Simulation summary

crystal	space group	system	theory	remark	result	measured
Na<sub>3</sub>LaSe<sub>3</sub>	R-3, No. 148	-	PET-OMAD-S (machine-learned potential)	-	compression modulus 29 GPa	-
ZnCuO<sub>2</sub>	P3m1, No. 156	+1% uniaxial strain along [1-100]	PET-OMat-S (machine-learned potential)	-	strain-induced change in total energy 0.423 meV atom⁻¹; uniaxial stress (tension positive) 1.076 GPa	-
SnAg<sub>5</sub>Ca<sub>5</sub>Li	Imm2, No. 44	-	MACE-MPA-0 (machine-learned potential)	-	VRH shear modulus G 14.93 GPa; modulus of elasticity (Hill average) 38.89 GPa; Hill-averaged Poisson ratio 0.303; longitudinal wave speed c<sub>L</sub> in a polycrystal 3.307 km s⁻¹; v<sub>t</sub> (polycrystal) 1.759 km s⁻¹; θ<sub>D</sub>^el 200.6 K	-
aluminum tetraoxycarbide	Cmc2<sub>1</sub>, No. 36	+1% uniaxial strain along [001]	r2SCAN	-	strain-induced change in total energy 0.595 meV atom⁻¹; uniaxial stress (tension positive) 1.682 GPa	-
TlAgO<sub>2</sub>	R-3m, No. 166	-	r2SCAN	-	average volume per atom 16 Å³/atom	-
Ta4WMo3	Pmmm	-	r2SCAN-L	-	computed band-gap energy 0.0 eV	-
FeMn<sub>6</sub>LuO<sub>12</sub>	C2/m, No. 12	-	PBE+U	-	net magnetic moment μ 1.4 μB per atom	-
NiPtCo<sub>4</sub>Fe<sub>4</sub>	Amm2, No. 38	-4.5% uniaxial strain along [001], other dimensions held	PBEsol	-	mean density of states in a window of roughly ±0.2 eV centred on E<sub>F</sub> 1.223 states/eV per atom; degree of spin polarisation around E<sub>F</sub> -17.35 %; largest local spin magnetic moment μ<sub>spin</sub> 2.499 Bohr magnetons; strain-induced change in total energy 19.79 meV atom⁻¹; uniaxial stress (tension positive) -12.34 GPa	-
AgSrSb	P-6m2, No. 187	-	r2SCAN+D3(BJ)	doubtful: the gap is so narrow that the bands may be crossed or inverted	computed band-gap energy 0.1 eV	-
red lead	Pbam, No. 55	+1% uniaxial strain along [100]	PBEsol	-	computed band-gap energy 1.0 eV	unstrained Pb3O4 (red lead, P42/mbc): band gap 2.25 eV
GeSn<sub>2</sub>Zn<sub>3</sub>O<sub>6</sub>	P4mm, No. 99	on the lattice of CdSn2Zn3O6	HSE06	-	computed band-gap energy 2.4 eV	-
triclinic ordered SnPbSe0.25S0.25Te1.5	P-1, triclinic	-	r2SCAN	doubtful	harmonic mean of the directional hole effective masses 0.079 mₑ	-
stannite SnCdCu<sub>2</sub>Te<sub>4</sub>	-	-2.4% biaxial strain in the (110) plane	HSE06	-	computed min. direct gap 0.586 eV	-
Mn<sub>3</sub>AgNi	Cm, No. 8	-	PBEsol	-	largest local spin magnetic moment μ<sub>spin</sub> 3.272 Bohr magnetons	-
Pt<sub>2</sub>Ge<sub>2</sub>TeSe	P2<sub>1</sub>, No. 4	-2% uniaxial strain along [010]	PBEsol	doubtful: the gap is so narrow that the bands may be inverted	electron effective mass m* 0.26 mₑ	-
cubic strontium stannate	Pm-3m, No. 221	-1.5% biaxial strain in the (111) plane	r2SCAN	-	electron effective mass m* 0.24 mₑ	-